DFT results

amorphous InGaZnO4 quenched at 270 K/ps, O atom (bonded to 1 In, 2 Ga and 1 Zn; 3.92 Å from the defect) at interstitial H (charge -1; as a hydroxyl; nearest metals Ga at 2.4 Å, In at 2.6 Å, In at 2.6 Å, Zn at 3.0 Å and Ga at 3.2 Å) / HSE06 on r2SCAN geometries (remark: such values missed their lab check; a learned potential made the glass; it may ionize in a larger cell; metals trap two of the electrons, and in HSE06 such forms are almost never as stable as charge +1; includes a lasting rearrangement of the glass) / C_Q (e²qQ/h) of ¹⁷O -2.68 MHz
a-In–Ga–Zn–O with cation ratio In:Ga:Zn = 1:3:2, O atom (bonded to 1 In and 3 Zn at 1.94 to 2.14 Å), defect-free, quenched sample 2 / r2SCAN with semicore states (remark: such values missed their lab check; a learned potential made the glass) / C_Q (e²qQ/h) of ¹⁷O -2.63 MHz
a-In–Ga–Zn–O with cation ratio In:Ga:Zn = 4:2:3, O atom (bonded to 1 In and 2 Ga at 1.83 to 2.15 Å), defect-free, quenched sample 1 / LAK on r2SCAN geometries (remark: such values missed their lab check; a learned potential made the glass) / C_Q (e²qQ/h) of ¹⁷O -2.80 MHz
Ga2O3 with an amorphous structure, O atom (bonded to 3 Ga at 1.90 to 1.93 Å) (the lower in coupling of 2 such), defect-free, quenched sample 2 / HSE06 on r2SCAN geometries (remark: such values missed their lab check; a learned potential made the glass) / C_Q (e²qQ/h) of ¹⁷O 5.88 MHz
amorphous In-Ga-O with In:Ga = 1:1, O atom (bonded to 3 In and 1 Ga at 1.93 to 2.57 Å), defect-free, quenched sample 2 / HSE06 on r2SCAN geometries (remark: such values missed their lab check; a learned potential made the glass) / C_Q (e²qQ/h) of ¹⁷O -2.86 MHz
a-In–Ga–Zn–O with cation ratio In:Ga:Zn = 3:2:1, O atom (bonded to 2 In and 1 Ga; 2.84 Å from the defect) at interstitial H (charge -1; as H on metal; nearest metals Ga at 1.6 Å, In at 2.5 Å, In at 2.7 Å, Ga at 3.2 Å and Ga at 3.3 Å) / LAK on r2SCAN geometries (remark: such values missed their lab check; a learned potential made the glass; usually not the lowest form at this charge; includes a lasting rearrangement of the glass) / C_Q (e²qQ/h) of ¹⁷O 3.26 MHz
amorphous In-Ga-Zn oxide (In:Ga:Zn = 2:2:1), O atom (bonded to 4 In at 2.10 to 2.65 Å), defect-free, quenched sample 7 / LAK on r2SCAN geometries (remark: such values missed their lab check; a learned potential made the glass) / C_Q (e²qQ/h) of ¹⁷O 3.15 MHz
In2O3 with an amorphous structure, O atom (neighbours In at 2.04 Å (which has 5 O), In at 2.09 Å (6 O), In at 2.20 Å (6 O); 2.33 Å from the defect) at interstitial H (charge -1; as H on metal; nearest metals In at 1.8 Å, In at 2.3 Å, In at 2.5 Å, In at 2.5 Å and In at 3.2 Å) / r²SCAN (remark: such values missed their lab check; a learned potential made the glass; usually not the lowest form at this charge) / C_Q (e²qQ/h) of ¹⁷O 4.51 MHz / η (EFG) 0.28
a-In–Ga–Zn–O with cation ratio In:Ga:Zn = 4:1:1, O atom (bonded to 4 In; 3.11 Å from the defect) at an O vacancy (charge +2; the missing O was bonded to 4 In; nearest metals In at 2.2 Å, In at 2.2 Å, In at 2.7 Å, In at 3.4 Å and In at 3.7 Å) / HSE06 on r2SCAN geometries (remark: such values missed their lab check; a learned potential made the glass; includes a lasting rearrangement of the glass) / C_Q (e²qQ/h) of ¹⁷O -2.01 MHz
amorphous Ga-Zn-O with Ga:Zn = 1:2, O atom (bonded to 1 Ga and 3 Zn; 3.64 Å from the defect) at interstitial H (charge +1; as a hydroxyl; nearest metals Zn at 2.5 Å, Zn at 2.5 Å, Zn at 2.5 Å, Zn at 2.9 Å and Ga at 2.9 Å) / r²SCAN (remark: such values missed their lab check; a learned potential made the glass) / C_Q (e²qQ/h) of ¹⁷O 1.65 MHz / η (EFG) 0.51
amorphous Ga-Zn oxide (Ga:Zn = 1:1), O atom (bonded to 1 Ga and 3 Zn; 3.68 Å from the defect) at an O vacancy holding one H (charge -1; as H on metal; the missing O was bonded to 1 Ga and 3 Zn; nearest metals Ga at 1.5 Å, Zn at 1.7 Å, Zn at 1.8 Å, Zn at 2.0 Å and Ga at 3.3 Å) / HSE06 on r2SCAN geometries (remark: such values missed their lab check; a learned potential made the glass; metals trap two of the electrons, and in HSE06 such forms are almost never as stable as charge +1) / C_Q (e²qQ/h) of ¹⁷O 1.69 MHz
a-In–Ga–Zn–O with cation ratio In:Ga:Zn = 2:1:1, O atom (bonded to 1 In and 2 Ga at 1.82 to 2.14 Å), defect-free, quenched sample 4 / r²SCAN (remark: such values missed their lab check; a learned potential made the glass) / C_Q (e²qQ/h) of ¹⁷O 5.77 MHz / η (EFG) 0.21
a-In–Ga–Zn–O with cation ratio In:Ga:Zn = 3:1:2, O atom (bonded to 2 In and 2 Zn at 1.93 to 2.19 Å), defect-free, quenched sample 2 / r²SCAN (remark: such values missed their lab check; a learned potential made the glass) / C_Q (e²qQ/h) of ¹⁷O -2.12 MHz / η (EFG) 0.55
amorphous In-Zn-O with In:Zn = 2:1, O atom (bonded to 2 In and 1 Zn; 3.87 Å from the defect) at an O vacancy (charge 0; the missing O was bonded to 3 In; nearest metals In at 1.7 Å, In at 1.8 Å, In at 2.8 Å, In at 3.3 Å and In at 3.7 Å) / HSE06 on r2SCAN geometries (remark: such values missed their lab check; a learned potential made the glass) / C_Q (e²qQ/h) of ¹⁷O 5.10 MHz
a-In–Ga–Zn–O with cation ratio In:Ga:Zn = 1:1:2, O atom (bonded to 1 Ga and 2 Zn; 3.47 Å from the defect) at an O vacancy (charge 0; the missing O was bonded to 1 Ga and 2 Zn; nearest metals Ga at 1.5 Å, Zn at 1.6 Å, Zn at 2.0 Å, Zn at 3.5 Å and Zn at 3.6 Å) / LAK on r2SCAN geometries (remark: such values missed their lab check; a learned potential made the glass) / C_Q (e²qQ/h) of ¹⁷O 4.70 MHz
amorphous In-Ga-O with In:Ga = 1:5, O atom (bonded to 1 In and 2 Ga; 2.53 Å from the defect) at an O vacancy holding one H (charge +1; as H on metal; the missing O was bonded to 3 Ga; nearest metals Ga at 1.8 Å, Ga at 2.2 Å, Ga at 2.3 Å, Ga at 2.8 Å and Ga at 3.4 Å) / HSE06 on r2SCAN geometries (remark: such values missed their lab check; a learned potential made the glass) / C_Q (e²qQ/h) of ¹⁷O 4.65 MHz
a-In–Ga–Zn–O with cation ratio In:Ga:Zn = 1:2:1, O atom (bonded to 3 In and 1 Ga; 2.59 Å from the defect) at an O vacancy holding one H (charge -1; as H on metal; the missing O was bonded to 1 In, 2 Ga and 1 Zn; nearest metals Ga at 1.8 Å, In at 2.0 Å, In at 2.2 Å, Zn at 2.5 Å and In at 3.2 Å) / r²SCAN (remark: such values missed their lab check; a learned potential made the glass; the structure isn't a minimum in HSE06; metals trap two of the electrons, and in HSE06 such forms are almost never as stable as charge +1) / C_Q (e²qQ/h) of ¹⁷O 1.64 MHz / η (EFG) 0.73
a-In–Ga–Zn–O with cation ratio In:Ga:Zn = 2:1:2, O atom (bonded to 2 In and 2 Zn; 3.92 Å from the defect) at an O vacancy holding one H (charge -1; as H on metal; the missing O was bonded to 2 Ga and 1 Zn; nearest metals Zn at 1.7 Å, Ga at 1.8 Å, Ga at 2.6 Å, Zn at 2.9 Å and In at 3.2 Å) / LAK on r2SCAN geometries (remark: such values missed their lab check; a learned potential made the glass; it may ionize in a larger cell; metals trap two of the electrons, and in HSE06 such forms are almost never as stable as charge +1; includes a lasting rearrangement of the glass) / C_Q (e²qQ/h) of ¹⁷O 2.13 MHz
amorphous In-Ga-O with In:Ga = 3:1, O atom (bonded to 1 In and 2 Ga at 1.86 to 2.11 Å), defect-free, quenched sample 4 / HSE06 on r2SCAN geometries (remark: such values missed their lab check; a learned potential made the glass) / C_Q (e²qQ/h) of ¹⁷O 3.25 MHz
amorphous In-Ga-Zn oxide (In:Ga:Zn = 10:1:1), O atom (bonded to 1 In and 2 Ga; 3.41 Å from the defect) at an O vacancy holding two H (charge +2; as one H on metal and a hydroxyl; the missing O was bonded to 3 In; nearest metals In at 1.8 Å, In at 2.3 Å, In at 2.3 Å, In at 3.2 Å and In at 3.6 Å) / r²SCAN (remark: such values missed their lab check; a learned potential made the glass) / C_Q (e²qQ/h) of ¹⁷O 5.43 MHz / η (EFG) 0.33
amorphous Ga-Zn-O with Ga:Zn = 2:1, O atom (bonded to 3 Ga; 2.84 Å from the defect) at an O vacancy holding one H (charge -1; as H on metal; the missing O was bonded to 2 Ga and 1 Zn; nearest metals Ga at 1.3 Å, Ga at 2.0 Å, Zn at 2.1 Å, Ga at 3.1 Å and Ga at 3.3 Å) / HSE06 on r2SCAN geometries (remark: such values missed their lab check; a learned potential made the glass; metals trap two of the electrons, and in HSE06 such forms are almost never as stable as charge +1) / C_Q (e²qQ/h) of ¹⁷O 6.27 MHz
a-In–Ga–Zn–O with cation ratio In:Ga:Zn = 2:3:1, O atom (bonded to 1 In, 1 Ga and 1 Zn; 2.74 Å from the defect) at an O vacancy (charge +2; the missing O was bonded to 1 In, 2 Ga and 1 Zn; nearest metals Ga at 1.9 Å, Ga at 2.2 Å, Zn at 2.3 Å, In at 2.7 Å and Ga at 3.0 Å) / LAK on r2SCAN geometries (remark: such values missed their lab check; a learned potential made the glass) / C_Q (e²qQ/h) of ¹⁷O 5.61 MHz
amorphous In-Ga-O with In:Ga = 1:2, O atom (bonded to 1 In and 2 Ga at 1.85 to 2.18 Å), defect-free, quenched sample 1 / LAK on r2SCAN geometries (remark: such values missed their lab check; a learned potential made the glass) / C_Q (e²qQ/h) of ¹⁷O 4.55 MHz
a-In–Ga–Zn–O with cation ratio In:Ga:Zn = 1:1:4, O atom (bonded to 1 Ga and 3 Zn; 2.95 Å from the defect) at an O vacancy (charge 0; the missing O was bonded to 1 In and 3 Zn; nearest metals Zn at 1.5 Å, Zn at 1.7 Å, In at 1.9 Å, Zn at 2.5 Å and Zn at 3.6 Å) / HSE06 on r2SCAN geometries (remark: such values missed their lab check; a learned potential made the glass) / C_Q (e²qQ/h) of ¹⁷O -3.11 MHz